DFT-PBEsol gives randomly placed Ge atoms on Al sites in NiAl (Pm-3m) (11.8 per 100 lattice sites, or 24% of the Al sites) a g(E$_{F}$), electronic density of states per atom at the Fermi level of 0.35 states/(eV atom).
r2SCAN on PBEsol geometries gives Ru randomly substituted for W in W (Im$\bar{3}$m, No. 229) (6.0 per 100 lattice sites) a g(E$_{F}$), electronic density of states per atom at the Fermi level of 0.58 states/(eV atom).
LDA on PBEsol geometries predicts that Ga randomly substituted for Al in Al$_{2}$Cu (I4/mcm, No. 140) (24.8 per 100 lattice sites, or 37% of the Al sites) has a g(E$_{F}$), electronic density of states per atom at the Fermi level of 0.31 states/(eV atom).
DFT-PBEsol predicts that Ni$_{36}$Al$_{54}$O$_{10}$ (amorphous) (melt-quenched) (remark: its elements have begun to separate, so it may depend on the cell's size; a learned potential made the glass) has a total DOS per atom at the Fermi energy of 0.33 states/(eV atom).
LDA on PBEsol geometries gives Ag randomly substituted for Al in ScAl$_{3}$ (Pm$\bar{3}$m, No. 221) (2.9 per 100 lattice sites, or 4% of the Al sites) a g(E$_{F}$), electronic density of states per atom at the Fermi level of 0.32 states/(eV atom).
PBEsol on rescaled r2SCAN geometries gives an isolated [100] wire in vacuum, 0.45 nm in diameter, of Ta$_{2}$Si (I4/mcm, No. 140) (6 atoms per repeat, as Ta4Si2) a g(E$_{F}$), electronic density of states per atom at the Fermi level of 1.03 states/(eV atom).
DFT-PBEsol gives Zr randomly substituted for Si in NiSi (Pnma, No. 62) (3.1 per 100 lattice sites, or 6% of the Si sites) (remark: many defects may have changed form on relaxing) a g(E$_{F}$), electronic density of states per atom at the Fermi level of 0.30 states/(eV atom).
r2SCAN on PBEsol geometries predicts that Co randomly substituted for Si in Co$_{2}$Si (Pnma, No. 62) (12.0 per 100 lattice sites, or 36% of the Si sites, begun with parallel moments) (remark: any ferromagnetism of this host is weak, and may not be real; this functional tends to overestimate metals' moments) has a g(E$_{F}$), electronic density of states per atom at the Fermi level of 0.60 states/(eV atom).
DFT-PBEsol predicts that Mg randomly substituted for Mo in Mo (Im$\bar{3}$m, No. 229) (6.0 per 100 lattice sites) has a g(E$_{F}$), electronic density of states per atom at the Fermi level of 0.57 states/(eV atom).
PBEsol on rescaled r2SCAN geometries predicts that a suspended (001)-oriented film, 1.28 nm in thickness, of RhSi (Pnma, No. 62) (16 atomic layers, both faces Si-terminated and cut 0.93 Å above the next Rh layer) has a g(E$_{F}$), electronic density of states per atom at the Fermi level of 0.429 states/(eV atom).
PBEsol on rescaled r2SCAN geometries predicts that a suspended (111)-oriented film, 1.93 nm in thickness, of TaC (Fm$\bar{3}$m, No. 225) (15 atomic layers, both faces Ta-terminated) has a g(E$_{F}$), electronic density of states per atom at the Fermi level of 0.391 states/(eV atom).
PBEsol on rescaled r2SCAN geometries gives an isolated [001] wire in vacuum, 0.41 nm in diameter, of HfSi$_{2}$ (Cmcm, No. 63) (3 atoms per repeat, as HfSi2) (remark: functionals differ widely on its moments) a Fermi-level density of states D(E$_{F}$) after broadening (E$_{F}$ lying in the energy gap) of 0.980 states/(eV atom).